Compound, Space group, Case, Functional, Remark, Result
CaSn2, Fd-3m, -, LDA, doubtful, N(E) within ~0.2 eV of EF 0.188 states/eV per atom
ZrPd2In, "Fm-3m, no. 225", -, PBEsol, -, N(E) within ~0.2 eV of EF 0.678 states/eV per atom; ⟨vF⟩ 3.927 10⁵ m/s
Sc2InC, R3m, -, LDA, -, N(E) within ~0.2 eV of EF 0.652 states/eV per atom; ⟨vF⟩ 2.928 10⁵ m/s
Sc4CS3, Cmmm, -, r2SCAN+rVV10, -, N(E) within ~0.2 eV of EF 0.306 states/eV per atom
2H-VSe2, -, -, r2SCAN-L, -, N(E) within ~0.2 eV of EF 0.133 states/eV per atom; DOS spin polarization near EF -42.14 %; maximum atom-resolved spin moment 1.032 μ_B
MoP2, "C2/m, no. 12", -, LDA, -, N(E) within ~0.2 eV of EF 0.251 states/eV per atom
CaScTiPt2, "I-4m2, no. 119", -, rVV10, -, N(E) within ~0.2 eV of EF 0.870 states/eV per atom
Ta3W2V, P4/mmm, -, PBEsol, -, N(E) within ~0.2 eV of EF 1.013 states/eV per atom; G_VRH 67.63 GPa; Hill Young's modulus EH 185.3 GPa; C11 352.3 GPa; C12 172.9 GPa; C13 184.8 GPa
C49 HfGe2, -, "ε_[001] = +2%, uniaxial", r2SCAN+SOC, -, N(E) within ~0.2 eV of EF 0.250 states/eV per atom
Sb2CrO2Se3, I4/mmm, -, HISS, -, N(E) within ~0.2 eV of EF 0.360 states/eV per atom; DOS spin polarization near EF 23.55 %; maximum atom-resolved spin moment 3.196 μ_B
Sc2VAlN, P4/mmm, -, v2-sregTM, -, N(E) within ~0.2 eV of EF 0.605 states/eV per atom; DOS spin polarization near EF -12.92 %; maximum atom-resolved spin moment 1.018 μ_B
B2 TiCo, -, -, r2SCAN+SOC, -, N(E) within ~0.2 eV of EF 0.604 states/eV per atom; maximum atom-resolved spin moment 1.363 μ_B; largest absolute orbital contribution to an atom's magnetic moment 0.039 μ_B
LaPtAs, "P-6m2, no. 187", -, BLYP, -, N(E) within ~0.2 eV of EF 0.335 states/eV per atom; ⟨vF⟩ 3.329 10⁵ m/s
orthorhombic PdSi, -, "ε_[001] = -3.6%, uniaxial", LAK, -, N(E) within ~0.2 eV of EF 0.246 states/eV per atom
CaCuF6, R-3, +1.6% biaxial strain in the (0001) plane, r2SCAN+D3(BJ)-ATM, "doubtful: the average over energy may be far from the value at the Fermi level itself, and can even change the other way", N(E) within ~0.2 eV of EF 0.653 states/eV per atom
Pb2SiGe3, P3m1, -, optB88-vdW, -, N(E) within ~0.2 eV of EF 0.160 states/eV per atom